DFT results

Task: estimate the rev-vdW-DF2 result for solid Fe(C12H13)(C5H5) (C12H13 has SMILES C1=CC(CCc2ccc[cH-]2)=CC1) (ordered model of a disordered molecular solid, P21/c symmetry, primitive-cell Z = 4) (remark: this method missed its lab check on differences between like compounds; this functional's sublimation energies depend on the pseudopotentials).
Answer: magnitude of the static lattice energy (vibrations neglected) 124.5 kJ mol⁻¹, ΔH_sub(298 K) estimated as ΔE_static − 2RT 119.5 kJ mol⁻¹, negative of the intermolecular contribution to the lattice energy (−U_inter) 126.2 kJ mol⁻¹ and ΔE_intra (crystal conformation → relaxed gas-phase conformation) -1.8 kJ mol⁻¹

Q: What does PBE0-D4//rev-vdW-DF2 give for solid C7H21B3ClN5 (SMILES CN(C)B1N(C)B(Cl)N(C)B(N(C)C)N1C) (molecular solid crystallizing in P21/c, primitive cell containing 4 formula units) (remark: the same calculation in rev-vdW-DF2 missed its lab check on differences between like compounds)?
A: The magnitude of the static lattice energy (vibrations neglected) is 95.2 kJ mol⁻¹, the ΔH_sub(298 K) estimated as ΔE_static − 2RT is 90.2 kJ mol⁻¹ and the D4 term of the sublimation energy excluding zero-point and thermal effects is 109.7 kJ mol⁻¹.

Task: estimate the r²SCAN+rVV10//rev-vdW-DF2 result for solid In(C9H16NO2)3 (C9H16NO2 has SMILES CCOCCN=C(C)C=C(C)[O-]) (molecular solid in P21/c, primitive cell of 4 formula units, assumed to pack like the corresponding gallium compound) (remark: the same calculation in rev-vdW-DF2 missed its lab check on differences between like compounds).
Answer: magnitude of the static lattice energy (vibrations neglected) 180.2 kJ mol⁻¹ and ΔH_sub(298 K) estimated as ΔE_static − 2RT 175.3 kJ mol⁻¹

Q: What does r²SCAN+rVV10//rev-vdW-DF2 give for solid Mn(C7H11)(PMe3)(CO)2 (C7H11 has SMILES C=C(C)[CH-]C(=C)C) (molecular crystal, space group Pnma, 4 formula units per primitive cell) (remark: the same calculation in rev-vdW-DF2 missed its lab check on differences between like compounds)?
A: The magnitude of the static lattice energy (vibrations neglected) is 118.2 kJ mol⁻¹ and the ΔH_subl at T = 298 K is 112.1 kJ mol⁻¹.

Task: estimate the r²SCAN+rVV10//rev-vdW-DF2 result for solid Re(C5H4NO)(CO)4 (C5H4NO has SMILES [O-]C=C1C=CC=N1) (molecular crystal, space group P21/c, 4 formula units per primitive cell) (remark: the same calculation in rev-vdW-DF2 missed its lab check on differences between like compounds; a free molecule wasn't fully relaxed).
Answer: magnitude of the static lattice energy (vibrations neglected) 100.6 kJ mol⁻¹ and ΔH_subl at T = 298 K 95.6 kJ mol⁻¹

Task: estimate the rev-vdW-DF2 result for solid MnSn(C12H26N2)(C5H5)(CO)2 (C12H26N2 has SMILES CC([N-]C(C)(C)C)C(C)[N-]C(C)(C)C) (ordered model of a disordered molecular solid, P21/c symmetry, primitive-cell Z = 4) (remark: this method missed its lab check on differences between like compounds; this functional's sublimation energies depend on the pseudopotentials).
Answer: magnitude of the static lattice energy (vibrations neglected) 143.8 kJ mol⁻¹, ΔH_sub(298 K) estimated as ΔE_static − 2RT 138.9 kJ mol⁻¹, negative of the intermolecular contribution to the lattice energy (−U_inter) 151.0 kJ mol⁻¹ and ΔE_intra (crystal conformation → relaxed gas-phase conformation) -7.2 kJ mol⁻¹

Q: What does rev-vdW-DF2 give for solid C19H46N3SbSi3 (SMILES CC(C)(C)[N]1[Sb]2[N](C(C)(C)C)[Si](C)(C)C([Si]1(C)C)[Si](C)(C)[N]2C(C)(C)C) (molecular crystal, space group P21/c, 4 formula units per primitive cell) (remark: this method missed its lab check on differences between like compounds; this functional's sublimation energies depend on the pseudopotentials)?
A: The magnitude of the static lattice energy (vibrations neglected) is 141.0 kJ mol⁻¹, the ΔH_sub(298 K) estimated as ΔE_static − 2RT is 136.0 kJ mol⁻¹, the negative of the intermolecular contribution to the lattice energy (−U_inter) is 145.3 kJ mol⁻¹ and the ΔE_intra (crystal conformation → relaxed gas-phase conformation) is -4.3 kJ mol⁻¹.

Task: estimate the PBE0-D4//rev-vdW-DF2 result for solid Fe(C20H28) (C20H28 has SMILES CC(C)(C)C([c-]1cccc1)C([c-]1cccc1)C(C)(C)C) (molecular crystal, space group C2, 3 formula units per primitive cell, an ordered model of a disordered crystal) (remark: the same calculation in rev-vdW-DF2 missed its lab check on differences between like compounds).
Answer: magnitude of the static lattice energy (vibrations neglected) 94.9 kJ mol⁻¹, ΔH_sub(298 K) estimated as ΔE_static − 2RT 90.0 kJ mol⁻¹ and D4 term of the sublimation energy excluding zero-point and thermal effects 108.4 kJ mol⁻¹

Q: What does r²SCAN+rVV10//rev-vdW-DF2 give for solid Cr(C7H5F3)(CO)3 (C7H5F3 has SMILES FC(F)(F)c1ccccc1) (molecular solid crystallizing in P21/c, primitive cell containing 4 formula units) (remark: the same calculation in rev-vdW-DF2 missed its lab check on differences between like compounds; a free molecule wasn't fully relaxed)?
A: The magnitude of the static lattice energy (vibrations neglected) is 113.9 kJ mol⁻¹ and the ΔH_subl at T = 298 K is 107.8 kJ mol⁻¹.

Task: estimate the rev-vdW-DF2 result for the sublimation 1/4 Zn4(C7H14NO2)4(Me)4(s) → ZnC8H17NO2(g) (C7H14NO2 has SMILES CC(C)N(C(=O)[O-])C(C)C) (molecular solid, space group P41, 4 formula units in the primitive cell) (remark: this method missed its lab check on differences between like compounds; this functional's sublimation energies depend on the pseudopotentials).
Answer: magnitude of the static lattice energy (vibrations neglected) 127.2 kJ mol⁻¹ and ΔH_sub(298 K) estimated as ΔE_static − 2RT 122.3 kJ mol⁻¹

Q: What does rev-vdW-DF2 give for solid Hg(C12H28NP2Se2)2 (C12H28NP2Se2 has SMILES CC(C)P(=[Se])(N=P([Se-])(C(C)C)C(C)C)C(C)C) (molecular crystal, space group P-1, 2 formula units per primitive cell) (remark: this method missed its lab check on differences between like compounds; this functional's sublimation energies depend on the pseudopotentials)?
A: The magnitude of the static lattice energy (vibrations neglected) is 221.8 kJ mol⁻¹, the ΔH_sub(298 K) estimated as ΔE_static − 2RT is 216.8 kJ mol⁻¹, the negative of the intermolecular contribution to the lattice energy (−U_inter) is 228.9 kJ mol⁻¹ and the ΔE_intra (crystal conformation → relaxed gas-phase conformation) is -7.2 kJ mol⁻¹.

Q: What does r²SCAN+rVV10//rev-vdW-DF2 give for solid W(iPr-amd)(C5Me5)(C3H9NSi) (C3H9NSi has SMILES C[Si](C)(C)[N-2]) (molecular crystal, space group P21/c, 8 formula units per primitive cell) (remark: the same calculation in rev-vdW-DF2 missed its lab check on differences between like compounds)?
A: The magnitude of the static lattice energy (vibrations neglected) is 143.6 kJ mol⁻¹ and the ΔH_sub(298 K) estimated as ΔE_static − 2RT is 138.7 kJ mol⁻¹.

Q: What does r²SCAN+rVV10//rev-vdW-DF2 give for solid BiNi(thd)2(hfac)3 (ordered model of a disordered molecular solid, P21/c symmetry, primitive-cell Z = 4) (remark: the same calculation in rev-vdW-DF2 missed its lab check on differences between like compounds)?
A: The magnitude of the static lattice energy (vibrations neglected) is 215.1 kJ mol⁻¹ and the ΔH_sub(298 K) estimated as ΔE_static − 2RT is 210.1 kJ mol⁻¹.

Task: estimate the r²SCAN+rVV10//rev-vdW-DF2 result for the sublimation Ag3(C5BrF6N2)3(s) → Ag3(C5BrF6N2)3(g) (C5BrF6N2 has SMILES FC(F)(F)c1n[n-]c(C(F)(F)F)c1Br) (molecular solid, SG Pbca, 8 f.u./cell) (remark: the same calculation in rev-vdW-DF2 missed its lab check on differences between like compounds).
Answer: magnitude of the static lattice energy (vibrations neglected) 249.4 kJ mol⁻¹ and ΔH_sub(298 K) estimated as ΔE_static − 2RT 244.5 kJ mol⁻¹

Q: What does rev-vdW-DF2 give for the sublimation Er2(C2H12B2N)6(s) → Er2(C2H12B2N)6(g) (C2H12B2N has SMILES [BH3-][N+]([BH3-])(C)C) (molecular crystal, space group Pna21, 4 formula units per primitive cell, an ordered model of a disordered crystal) (remark: this method missed its lab check on differences between like compounds; this functional's sublimation energies depend on the pseudopotentials)?
A: The magnitude of the static lattice energy (vibrations neglected) is 210.6 kJ mol⁻¹, the ΔH_sub(298 K) estimated as ΔE_static − 2RT is 205.7 kJ mol⁻¹, the negative of the intermolecular contribution to the lattice energy (−U_inter) is 217.1 kJ mol⁻¹ and the ΔE_intra (crystal conformation → relaxed gas-phase conformation) is -6.5 kJ mol⁻¹.

Task: estimate the r²SCAN+rVV10//rev-vdW-DF2 result for the solid-to-gas transition of Dy(C5H5)2Cl (chain structure, space group P212121, 4 formula units per primitive cell) (remark: the same calculation in rev-vdW-DF2 missed its lab check on differences between like compounds).
Answer: magnitude of the static lattice energy (vibrations neglected) 186.2 kJ mol⁻¹ and ΔH_subl at T = 298 K 179.5 kJ mol⁻¹